{"compound": "RuMn2C6P6", "space_group": "P-31m, no. 162", "method": "PBEsol", "remark": "not the ground state", "polycrystalline transverse sound velocity [km/s]": 1.420, "elastic Debye temperature θD [K]": 180.0}
{"compound": "ZnLi2Br3Cl", "space_group": "Cm, no. 8", "method": "PET-OMAD-S+D3(BJ) (machine-learned potential)", "polycrystalline transverse sound velocity [km/s]": 1.457, "elastic Debye temperature θD [K]": 169.2}
{"compound": "SrNa2I4", "space_group": "C2/m, no. 12", "method": "PBEsol", "polycrystalline transverse sound velocity [km/s]": 1.133, "elastic Debye temperature θD [K]": 111.3}
{"compound": "Ga3Nb3Ti3Zr2Hf", "space_group": "Cmm2, no. 35", "method": "PET-OMAD-S (machine-learned potential)", "polycrystalline transverse sound velocity [km/s]": 1.869, "elastic Debye temperature θD [K]": 242.2}